According to PBEsol, rhombohedral AlN₄Sc₂Y (space group R3m, no. 160) has a GH of 133.8 GPa, a VRH Young's modulus of 329.9 GPa, a c11 of 387.8 GPa, a c12 of 125.4 GPa, a c13 of 97.78 GPa and a c33 of 432.8 GPa.
According to AM05, cubic CoMn₂Sn (space group F4̄3m, no. 216) ((111) biaxial strain, ε = -2%) has a density of states N(E) averaged over approximately EF ± 0.2 eV of 1.316 states/eV per atom and an average Fermi velocity of 2.123 10⁵ m/s.
At the r²SCAN level, monoclinic Cu₂MgSSeSiTe₂ (space group Cm, no. 8) (remark: doubtful) shows a hole effective mass mh* harmonically averaged over directions of 0.418 mₑ.
At the LDA level, orthorhombic nickel diantimonide (space group Pnnm, no. 58) shows a density of states N(E) averaged over approximately EF ± 0.2 eV of 0.429 states/eV per atom.
According to HSE06, orthorhombic manganese telluride (space group Cmc2₁, no. 36) (+2.4% axial strain in the [100] direction) has a frequency of the highest optical mode at Γ in the computed cell of 188.1 1/cm, a maximum spin magnetic moment on a single atom of 4.622 μ_B, a ΔE vs. the undeformed cell of 2.060 meV/atom and a uniaxial normal stress (compression negative) of 0.851 GPa. Measurements on unstrained MnTe (NiAs type, P63/mmc) find an ordered moment of 5 μB (for Mn).
According to HSE06, trigonal Mg₂Sb₂Sr (space group P3̄m1, no. 164) has a calculated lowest direct bandgap of 2.161 eV.
At the HSE06 level, tetragonal GeMg₄S₅ (space group I4, no. 79) shows a calculated lowest direct bandgap of 1.969 eV and a hole effective mass mh* harmonically averaged over directions of 0.228 mₑ.
According to r²SCAN, monoclinic AsRuTe (space group P2₁/c, no. 14) (shear strain of +1.8% between the [100] and [010] directions) (remark: without LO-TO splitting) has a highest phonon wavenumber at q = 0 (without LO–TO splitting) of 297 1/cm.
At the r2SCAN+D3(BJ)-ATM level, orthorhombic F₂LaLuSe₂ (space group Amm2, no. 38) shows a volume per atom of 23.4 Å3/atom.
According to vdW-DF3-opt2, orthorhombic NbSi₄Ti₃ (space group Pmm2, no. 25) (remark: doubtful: it includes the strain energy of another functional's geometry) has a formation energy from the elements of -0.46 eV atom⁻¹.
At the r²SCAN level, rhombohedral ordered MgS₀.₅Se₀.₅ (space group R3̄m, no. 166) (at a pressure of 5 GPa) shows a volume per atom of 17.8 Å3/atom.
According to PBEsol, VW2 (space group I4/mmm) (+3% shear strain between [001] and [110]) has a calculated band gap Eg of 0.00 eV.